First-principles data

Crystal, Space group, Case, Functional, Remark, Result
TaH2, "P63mc, no. 186", -, r2SCAN meta-GGA, -, density 13.17 g/cm³; energy above competing phases 10 meV/atom; cohesive energy 4.36 eV/atom; states at Fermi level 0.21 per eV per atom
Li2MnP2, "I-42d, no. 122", -, r2SCAN meta-GGA, -, largest atomic moment 3.04 μB; magnetisation 0.38 T; size of the spin polarisation at Fermi level 100 %; lead of parallel spins over the best other order 52 meV per magnetic atom
Li2Hg2Te3, "Imm2, no. 44", -, HSE06 hybrid DFT, -, theoretical least direct gap 1.22 eV
beta-As2Te3, R-3m, temperature: 600, a constant relaxation time in r²SCAN with spin-orbit coupling, -, Seebeck coefficient without doping at 600 K -2 μV/K
Cs2HgPdCl6, "I4/mmm, no. 139", -, r2SCAN meta-GGA, -, mean electron mass 1.78 m_e
GaOCl, "Pca21, no. 29", -, HSE06+D3, -, theoretical least direct gap 4.37 eV; density 3.42 g/cm³; energy above competing phases -2 meV/atom
FeRh2Zn, "Fm-3m, no. 225", -, DFT (PBEsol), -, phonon-limited resistivity at 300 K along the best direction 7.79 μΩ cm; mean spin polarisation of a current that phonons alone scatter 48 %; size of the mean spin polarisation of a current that phonons alone scatter 48 %; largest spin polarisation along any direction of a current that phonons alone scatter 48 %
SrAs, "P63/mmc, no. 194", -, "r²SCAN+rVV10, for the best-conducting or the mean polarisation", -, photon energy at which transitions between bands give an ε2 of 1 for the best-conducting or the mean polarisation 1.69 eV
RbKPdTe2, "Pmmn, no. 59", -, r2SCAN meta-GGA, -, electronic permittivity 6.85
ZrTiNb4, "P-3m1, no. 164", -, r²SCAN with the coupling to phonons, -, Sommerfeld coefficient γ in r2SCAN 39.93 mJ/(mol K²)
beta-BeO, -, -, DFT (PBEsol), -, rise of pressure for each kelvin at fixed volume and 300 K by PBEsol 2.73 MPa/K; absolute value of the mean linear thermal expansion at 300 K by PBEsol 4.7 10⁻⁶/K
Li2MoF5, "C2/m, no. 12", -, r²SCAN+U, -, density 3.59 g/cm³; energy above competing phases 82 meV/atom
Rb2Cd2TeO6, "C2/m, no. 12", -, r2SCAN meta-GGA, -, mean electron mass 0.38 m_e
Mg(BF4)F, "C2/c, no. 15", -, r²SCAN+rVV10, -, static permittivity 4.1
β-Lu2Si2O7, -, -, r2SCAN meta-GGA, without LO-TO splitting, top optical phonon 1106 cm-1
Sr2ZnSb2, "P-6m2, no. 187", -, r²SCAN+rVV10, -, energy of formation -0.86 eV/atom